First-principles data

LAK on r2SCAN geometries run on non-crystalline Ga-Zn oxide of metal composition Ga:Zn = 1:5, Zn atom (bonded to 4 O; 2.60 Å from the defect) at interstitial H (charge +1; as a hydroxyl; nearest metals Zn at 2.4 Å, Ga at 2.5 Å, Zn at 2.6 Å, Zn at 2.6 Å and Zn at 2.8 Å) (remark: such values missed their lab check; a learned potential made the glass; includes a lasting rearrangement of the glass) finished: C_Q(⁶⁷Zn) = 37.1 MHz